Calculated properties

With r2SCAN shifted to the HSE06 gap, we obtain for La4Bi2O9 [P1] a n(589 nm) at 47° from c of 2.03, a n(589 nm) at 43° from c of 2.07 and an index of refraction at 589 nm along a principal axis tilted 47° from a of 2.12.

Calculations on Fr2PdC2 [P-3m1] with r2SCAN yield a distance to the convex hull of 45 meV atom⁻¹, a mass per unit volume of 6.21 g/cc and a formation energy with SOC of -0.001 eV per atom.

Calculations on WMnB2 [Amm2] with r2SCAN yield a magnitude of the spin contribution to the manganese magnetic moment in the presence of SOC of 2.60 μB.

With r2SCAN, we obtain for K2BaAcF8 [I-4m2] an E_form of -3.50 eV per atom.

With r2SCAN, we obtain for K4(O2)3 [Cc] a V/N of 16.8 Å^3/atom.

With r2SCAN, we obtain for Pd8Ga [I4/mmm] an interband part of Im ε(ω) at a photon energy of 3 eV of 9.5 and an interband part of Im ε(ω) at a photon energy of 5 eV of 5.5.

With r2SCAN, we obtain for Ti8C3ON3 [R-3m] a lightness (L*) of 74, an a* of 3, a color parameter b* of 10 and a C*ab of 10.

Calculations on HfZrRh2Cu2In2 [P-4m2] with r2SCAN yield a V/N of 16.6 Å^3/atom.

With r2SCAN, we obtain for Y2Pd4Al5 [Fmmm] a R at λ = 450 nm of 40 %, a R at λ = 550 nm of 54 %, a R at λ = 633 nm of 57 % and a R at λ = 650 nm of 58 %.

Calculations on BaAu2Sn2 [P4/nmm] with r2SCAN yield an E_form of -0.64 eV per atom.

Calculations on RaCuFeCmO5 [P4mm] with r2SCAN+U yield a distance to the convex hull of 0.0 meV atom⁻¹, a mass per unit volume of 9.10 g/cc, a total magnetic moment of 0.00 μB per formula unit and a formation energy with SOC of -2.330 eV per atom.

With r2SCAN+U, we obtain for Sr(VO)2(AsO4)2 [P2_12_12_1] a me* along a of 1.0 m₀.